DFT results

At the r²SCAN+rVV10 level, tetragonal (P42/nmc) Hf0.5Zr0.5O2 with Y on 6.25% of the cation sites and compensating vacancies on 1.56% of the O sites (clamped to the polar phase's (001) plane at 0% biaxial strain, in its own lowest orientation, one quasi-random Hf15Zr15Y2O63 cell) (remark: this method missed its lab check; the tetragonal cell is distorted, and is tetragonal only on average; linear only in small fields) shows an εr^S (static, mean) of 40.1, an out-of-plane static dielectric constant (constant strain, c axis in plane) of 43.7, a lowest principal static dielectric constant at constant strain of 20.8, an intermediate principal static dielectric constant at constant strain of 37.8 and a largest principal low-frequency dielectric constant, clamped (fixed strain) of 61.7.
At the ωB97M-V//ωB97X-D3(BJ) level, the gas-phase dissociative ionization e⁻ + Mo(CO)2(CNMe) → Mo(CO)2⁺ + CNMe + 2 e⁻ (CNMe: methyl isocyanide) (remark: not checked against measurements; unsure, as CCSD(T) disagrees) shows a thermodynamic threshold (T = 0 K) of 8.92 eV.